DFT (PBEsol) gives Hf2SnSTeSe4 (No. 1) (remark: doubtful: it includes the strain energy of another functional's geometry) a Hf2SnSSe5–Hf2SnSTe5 mixing energy (Cm endmembers as reference) of 5.456 meV per atom.